Computed values

- Ca1 O8 V3(1 1 0) surface (No. 12), slab thickness = 9.3 Å: PBEsol surface energy 1.02 J/m2
- In1 Mg3 Zn2(1 1 0) surface (No. 123), slab thickness = 4.6 Å: PET-OMat-S (machine-learned potential) surface energy 0.57 J/m2
- Cu3 Ga2 Hf2 Ni1(11-20) surface (No. 156), slab thickness = 4.1 Å: r²SCAN surface energy 1.83 J/m2
- Al4 Ta2 Zr1(1 0 1) surface (No. 139), slab thickness = 12.6 Å: PET-OMat-S (machine-learned potential) surface energy 1.85 J/m2
- Ir3 Pt1(1 1 0) surface (No. 123), slab thickness = 5.8 Å: SG4 (remark: doubtful: it includes the strain energy of another functional's geometry) surface energy 3.07 J/m2
- MgSc2Zn (P4/mmm), (110) surface, 7.0 Å film: HISS (remark: doubtful: it includes the strain energy of another functional's geometry) surface energy 1.30 J/m2
- NbW2Mo4 (I4mm), (100) surface, 7.9 Å film: HSE06 (remark: doubtful: it includes the strain energy of another functional's geometry) surface energy 3.98 J/m2
- SrAg2Zn (R-3m), (11-20) surface, 6.8 Å film: PBEsol surface energy 0.82 J/m2
- I1 O4 Rb1(0 0 1) surface (No. 88), slab thickness = 9.7 Å: SevenNet-0 (machine-learned potential) surface energy 0.11 J/m2
- Ge2 La1 Mn1 Pd1(1 0 0) surface (No. 119), slab thickness = 8.5 Å: r²SCAN (remark: doubtful: it includes the strain energy of another functional's geometry) surface energy 1.49 J/m2
- In1 Ir4 Y5(1 1 0) surface (No. 123), slab thickness = 7.1 Å: r2SCAN+SOC (remark: doubtful: it includes the strain energy of another functional's geometry) surface energy 1.32 J/m2
- Co1 Ni4 Pt4(1 0 0) surface (No. 139), slab thickness = 15.8 Å: EAM (force field) surface energy 2.77 J/m2